Computed values

Li2Cu3(SeO3)2(SeO4)2 [C2/c], at 600 K by r2SCAN meta-GGA -> lattice thermal conductivity κ_L in the a direction 1.2 W/mK, LTC along the b-axis 1.4 W/mK, lattice thermal conductivity along the c axis 0.92 W/mK
WMoSe3S [P3m1], at 300 K by r2SCAN+rVV10 -> κ_L 46 W/mK, k_L (no isotope scattering) 52 W/mK, lattice thermal conductivity κ_L for 100 nm grains 17 W/mK, thermal diffusivity of the lattice 25 mm²/s, ρc_v 1.87 MJ/(m³ K), mode-heat-capacity-weighted average anharmonic linewidth as a percentage of frequency 0.24
Mg2MnO4 [Cmmm], at 300 K by r2SCAN+U -> κ_L 23 W/mK, k_L (no isotope scattering) 23 W/mK, lattice thermal conductivity κ_L for 100 nm grains 15 W/mK, thermal diffusivity of the lattice 7.9 mm²/s, ρc_v 2.86 MJ/(m³ K), mode-heat-capacity-weighted average anharmonic linewidth as a percentage of frequency 0.96
BaCa2Se3 [P-3m1], at 600 K by r2SCAN+rVV10 -> κ_L 2.4 W/mK, k_L (no isotope scattering) 2.4 W/mK, lattice thermal conductivity κ_L for 100 nm grains 1.9 W/mK, thermal diffusivity of the lattice 1.7 mm²/s, ρc_v 1.42 MJ/(m³ K), mode-heat-capacity-weighted average anharmonic linewidth as a percentage of frequency 2.8
LaHBr2 [P63/mmc], at 600 K by r2SCAN+rVV10 -> κ_L 2.8 W/mK, k_L (no isotope scattering) 2.8 W/mK, lattice thermal conductivity κ_L for 100 nm grains 2.1 W/mK, thermal diffusivity of the lattice 1.9 mm²/s, ρc_v 1.49 MJ/(m³ K), mode-heat-capacity-weighted average anharmonic linewidth as a percentage of frequency 3.7
Zn2GeO4 [P4122], at 300 K by r2SCAN meta-GGA -> κ_L 11 W/mK, k_L (no isotope scattering) 11 W/mK, lattice thermal conductivity κ_L for 100 nm grains 5.0 W/mK, thermal diffusivity of the lattice 3.7 mm²/s, ρc_v 3.02 MJ/(m³ K), mode-heat-capacity-weighted average anharmonic linewidth as a percentage of frequency 2.1
MnO(SeO4) [C2/c], at 300 K by r2SCAN+U -> lattice thermal conductivity κ_L in the a direction 6.1 W/mK, LTC along the b-axis 7.0 W/mK, lattice thermal conductivity along the c axis 10 W/mK
SrS2 [I4/mcm], at 300 K by r2SCAN meta-GGA -> lattice thermal conductivity κ_L in the a direction 4.8 W/mK, LTC along the b-axis 4.8 W/mK, lattice thermal conductivity along the c axis 4.3 W/mK